Computed values

Sn4NaSe5 in No. 87 by r2SCAN+rVV10, Reuss's bound at 300 K => bulk modulus in the Reuss approximation at T = 300 K from the r2SCAN meta-GGA 44.5 GPa
Ni5YB2 in No. 71 by r2SCAN, Reuss's bound at 300 K => bulk modulus in the Reuss approximation at T = 300 K from the r2SCAN meta-GGA 185.0 GPa
BeBaSiO4 in No. 8 by r2SCAN, Reuss's bound at 300 K => bulk modulus in the Reuss approximation at T = 300 K from the r2SCAN meta-GGA 89.0 GPa
TlPd2 in No. 62 by r2SCAN, Reuss's bound at 300 K => bulk modulus in the Reuss approximation at T = 300 K from the r2SCAN meta-GGA 117.0 GPa
Ca3SiO5 in No. 186 by r2SCAN, Reuss's bound at 300 K => bulk modulus in the Reuss approximation at T = 300 K from the r2SCAN meta-GGA 97.2 GPa
SrCa3O4 in Pm-3m by r2SCAN, Reuss's bound at 300 K => bulk modulus in the Reuss approximation at T = 300 K from the r2SCAN meta-GGA 103.4 GPa
Nb3NaO8 in No. 14 by r2SCAN, Reuss's bound at 300 K => bulk modulus in the Reuss approximation at T = 300 K from the r2SCAN meta-GGA 98.4 GPa
CuSrNa in No. 63 by r2SCAN, Reuss's bound at 300 K => bulk modulus in the Reuss approximation at T = 300 K from the r2SCAN meta-GGA 11.1 GPa
MAX-phase GaMo2C by r2SCAN, Reuss's bound at 300 K => bulk modulus in the Reuss approximation at T = 300 K from the r2SCAN meta-GGA 194.6 GPa
Hf2Se3 in No. 9 by r2SCAN, Reuss's bound at 300 K => bulk modulus in the Reuss approximation at T = 300 K from the r2SCAN meta-GGA 71.8 GPa
Ruddlesden-Popper Sr2TiO4 in I4/mmm by r2SCAN, Reuss's bound at 300 K => bulk modulus in the Reuss approximation at T = 300 K from the r2SCAN meta-GGA 131.2 GPa
HfBa2O4 in No. 139 by r2SCAN, Reuss's bound at 300 K => bulk modulus in the Reuss approximation at T = 300 K from the r2SCAN meta-GGA 113.6 GPa
V2La3N6 in No. 139 by r2SCAN, Reuss's bound at 300 K => bulk modulus in the Reuss approximation at T = 300 K from the r2SCAN meta-GGA 155.0 GPa
Fe2CrAs6 in No. 10 by r2SCAN, Reuss's bound at 300 K => bulk modulus in the Reuss approximation at T = 300 K from the r2SCAN meta-GGA 97.7 GPa
Al4Y2Sr6O15 in No. 5 by r2SCAN, Reuss's bound at 300 K => bulk modulus in the Reuss approximation at T = 300 K from the r2SCAN meta-GGA 98.8 GPa
Ga3AlN4 in Pm by r2SCAN, Reuss's bound at 300 K => bulk modulus in the Reuss approximation at T = 300 K from the r2SCAN meta-GGA 194.8 GPa